MoTlOCl4 (C2), +1.5% biaxial strain in the (100) plane
functional: rVV10
remark: without LO-TO splitting
highest optical phonon frequency at Γ: 853 cm^-1

orthorhombic CaPtPb2O6 (Cmmm, no. 65), uniaxial [100] strain of +4.5%, laterally clamped
functional: DFT-HSE06
energy difference ΔE with respect to the unstrained lattice: 21.30 meV atom⁻¹
σ (uniaxial, tension positive): 10.40 GPa

Mg6Tl2N (Fm-3m)
functional: DFT-HSE06
near-Fermi-level density of states (DOS, window half-width ≈ 0.4 eV): 0.348 states/eV per atom

cubic Nb (Fd-3m, no. 227)
functional: DFT-PBEsol
remark: without LO-TO splitting
highest optical phonon frequency at Γ: 355 cm^-1